Calculated properties

[DFT-HSE06] monoclinic zirconium dioxide (P2₁/c), Sn substitutional on Zr, charge -1, spin 1/2, about C1 symmetry, nucleus: O with 3 Zr at 2.11 to 2.23 Å and 1 Sn at 2.37 Å, 2.37 Å from the atom with the most spin (remark: this charge is never the stable one): isotropic part of the ¹⁷O hyperfine tensor = -54.8 MHz, ¹⁷O dipolar hyperfine coupling T (A∥ = a_iso + 2T) = -5.06 MHz, electric quadrupole interaction constant eQV_zz/h of O-17 = -1.56 MHz, EFG asymmetry (V_xx − V_yy)/V_zz = 0.21, atomic spin population (Voronoi partitioning) = 0.050 electrons, l = 0 projected spin population in the atom's PAW sphere = 0.006 electrons
[PBEsol on HSE06 geometries] α-Al2O3 (R-3c), Ca on Al's site, charge 0, spin 1/2, about C1 symmetry, nucleus: O with 3 Al at 1.86 to 1.96 Å, 1 O at 2.12 Å and 1 Ca at 2.15 Å, with the most spin: isotropic part of the ¹⁷O hyperfine tensor = -43.8 MHz, ¹⁷O dipolar hyperfine coupling T (A∥ = a_iso + 2T) = -61.1 MHz, electric quadrupole interaction constant eQV_zz/h of O-17 = -5.00 MHz, atomic spin population (Voronoi partitioning) = 0.378 electrons
[PBEsol on HSE06 geometries] MgO (Fm-3m), B on Mg's site next to Li on Mg's site, charge +1, spin 1/2, about Cs symmetry, nucleus: O with 5 Mg at 2.01 to 2.06 Å, 3.07 Å from the atom with the most spin, mean of 2 alike (remark: HSE06, which gave the structure, may spread the hole too far): isotropic part of the ¹⁷O hyperfine tensor = -2.60 MHz, ¹⁷O dipolar hyperfine coupling T (A∥ = a_iso + 2T) = -9.94 MHz, electric quadrupole interaction constant eQV_zz/h of O-17 = 0.96 MHz, atomic spin population (Voronoi partitioning) = 0.065 electrons
[PBEsol on HSE06 geometries] monoclinic HfO2 (P21/c), Mg on Hf's site next to W on Hf's site, charge -1, spin 1/2, about C1 symmetry, nucleus: O with 1 W at 1.93 Å and 2 Hf at 2.13 to 2.17 Å, 1.93 Å from the atom with the most spin: isotropic part of the ¹⁷O hyperfine tensor = 2.93 MHz, ¹⁷O dipolar hyperfine coupling T (A∥ = a_iso + 2T) = -5.10 MHz, electric quadrupole interaction constant eQV_zz/h of O-17 = -2.27 MHz, atomic spin population (Voronoi partitioning) = 0.037 electrons
[DFT-HSE06] ordered Hf₀.₅Zr₀.₅O₂ (Pc), Ta substitutional on Hf, polar orthorhombic phase, Hf and Zr in alternate (001) planes, charge -1, spin 1, about C1 symmetry, nucleus: O with 1 Hf at 2.09 Å, 1 Zr at 2.10 Å and 1 Ta at 2.11 Å, 2.11 Å from the atom with the most spin: isotropic part of the ¹⁷O hyperfine tensor = 4.03 MHz, ¹⁷O dipolar hyperfine coupling T (A∥ = a_iso + 2T) = 1.05 MHz, electric quadrupole interaction constant eQV_zz/h of O-17 = 1.98 MHz, EFG asymmetry (V_xx − V_yy)/V_zz = 0.45, atomic spin population (Voronoi partitioning) = 0.062 electrons, l = 0 projected spin population in the atom's PAW sphere = -0.001 electrons
[DD-PBE0 on HSE06 geometries] low quartz (silicon dioxide), Zr substitutional on Si paired with the O self-interstitial, charge +1, spin 1/2, about C1 symmetry, nucleus: O with 1 O at 1.31 Å and 1 Si at 1.71 Å, 1.31 Å from the atom with the most spin: isotropic part of the ¹⁷O hyperfine tensor = -44.7 MHz, ¹⁷O dipolar hyperfine coupling T (A∥ = a_iso + 2T) = -57.4 MHz, electric quadrupole interaction constant eQV_zz/h of O-17 = -13.7 MHz, atomic spin population (Voronoi partitioning) = 0.296 electrons
[r2SCAN on HSE06 geometries] wurtzite zinc(II) oxide, Re substitutional on Zn, charge +2, spin 3/2, about Cs symmetry, nucleus: O with 1 Re at 1.98 Å and 3 Zn at 1.99 to 2.09 Å, 1.98 Å from the atom with the most spin, mean of 2 alike (remark: in a test radical the isotropic part was over 25% off the all-electron value): isotropic part of the ¹⁷O hyperfine tensor = -21.5 MHz, ¹⁷O dipolar hyperfine coupling T (A∥ = a_iso + 2T) = 4.39 MHz
[PBEsol on HSE06 geometries] monoclinic gallium(III) oxide, S substitutional on O paired with a Zn substitutional on Ga, charge 0, spin 1/2, on the Ga site with 4 O at a mean 1.84 Å and the O site with 3 Ga at a mean 1.91 Å, about Cs symmetry, nucleus: O with 2 Ga at 1.81 to 1.87 Å and 1 Zn at 1.87 Å, 3.02 Å from the atom with the most spin, mean of 2 alike (remark: this charge is never the stable one): isotropic part of the ¹⁷O hyperfine tensor = -6.59 MHz, ¹⁷O dipolar hyperfine coupling T (A∥ = a_iso + 2T) = -8.96 MHz, electric quadrupole interaction constant eQV_zz/h of O-17 = 5.75 MHz, atomic spin population (Voronoi partitioning) = 0.055 electrons